LAK predicts that a sheet of Bi2Sb2Se3Te3 has an electron affinity of 4.62 eV.
r2SCAN-L predicts that the (110) surface of NiCuZnAl (P4mm) (8.2 Å film) (remark: doubtful: it includes the strain energy of another functional's geometry) has a surface energy of 1.34 J/m².
PBEsol+U gives Na2Li2NpO5 (Cm) a largest spin moment on one atom of 1.263 μB.
PBEsol gives an indium-on-germanium substitution (next to 6 Cu and 3 Sc) in hexagonal ScCuGe (P-62m, no. 189) (5.56% In doping) a density of states within about 0.4 eV of the Fermi level of 0.264 states/eV per atom.
N12-SX gives Sr6Cd4GeP7 (C2/m) (close pair) a calculated widest gap near the Fermi level of 0.272 eV and a calculated gap between filled and empty levels of 0.272 eV.
r²SCAN predicts that the (100) surface of monoclinic Sr2Ag2Ge (C2/c, no. 15) (film 9.8 angstroms in thickness) has a density of states within about 0.2 eV of the Fermi level of 0.442 states/eV per atom.
HSE03 gives the (001) surface of cubic W4AlSe8 (F-43m, no. 216) (film 15.2 angstroms in thickness) (remark: doubtful: it includes the strain energy of another functional's geometry) a surface energy of 0.28 J/m².
PBEsol predicts that a silver-on-cadmium substitution in rhombohedral NiCdF6 (R-3, no. 148) (substitution level 1/4) has an extinction coefficient at 589 nm of 0.809, a refractive index at 193 nm of 1.006 and an extinction coefficient at 193 nm of 0.407.